Q: What does PBEsol give for a neutral Rb vacancy (V_Rb) (site 2 of 2) in ordered Rb0.8K0.2H in #166 (40-atom supercell, referenced to the pure elements)?
A: The formation energy is 2.9 eV.

Task: estimate the PBEsol result for As substituting for Se in Hg3Se2Cl2 in I213 (1 in 8).
Answer: cell parameter a 9.147 Å, avg. dopant–NN distance (3 neighbors) 2.517 Å and change in cell volume per atom 1.768 %

Q: What does HSE06 give for a neutral Al-on-Cu antisite in YCu3Al2 in P6/mmm (54-atom cell)?
A: The DOS near EF (about ±0.4 eV) is 0.342 states/eV per atom.

Task: estimate the r²SCAN result for the (110) surface of RuSbAs in #14 (12.4-Å-thick slab) (remark: doubtful: the gap is so narrow that the bands may be crossed or inverted).
Answer: computed minimum vertical band gap 0.099 eV

Task: estimate the r²SCAN result for Nb substituting for Pb (site 1 of 2) in Pb3O4 in Pbam (1 in 12).
Answer: cell parameter a 6.930 Å, lattice constant b 9.931 Å, lattice constant c 3.446 Å, avg. dopant–NN distance (6 neighbors) 2.019 Å and change in cell volume per atom -0.603 %

Q: What does HSE06 give for the (11-20) surface of Ir2Cu3Al3 in P3m1 (4.2 Å film)?
A: The computed bandgap is 0.0 eV.

Task: estimate the optB88-vdW result for the (10-11) surface of Ni3Cu2 in #166 (6.4-Å-thick slab).
Answer: work function φ 4.7 eV

Q: What does optPBE-vdW give for a slab model of the (0001) surface of Fe7Ni2 (≈7-Å-thick layer, film plane {111} in the underlying cubic frame, outermost Fe exchanged for Mn)?
A: The work function φ is 3.8 eV.

Task: estimate the TPSS result for InAl5SbAs5 in #6.
Answer: hole effective mass (harmonic mean over directions) 0.237 m_0

Task: estimate the HISS result for a W dopant on a Mo site (W_Mo) in ZnTeMoO6 in #18 (1 out of 4).
Answer: computed widest gap in the density of states around EF 4.679 eV and computed E_LUMO − E_HOMO 4.679 eV

Task: estimate the HSE06 result for a S dopant on an O site (S_O) in RaBiO2I in #15 (1 out of 12).
Answer: cell parameter a 6.305 Å, lattice constant b 14.98 Å, lattice constant c 5.938 Å, avg. dopant–NN distance (2 neighbors) 2.575 Å and change in cell volume per atom 3.687 %

Q: What does MS-B86bl give for a slab model of the (110) surface of GaGe2Bi (ca. 8 Å thick, outermost bismuth exchanged for tin)?
A: The work function φ is 4.2 eV.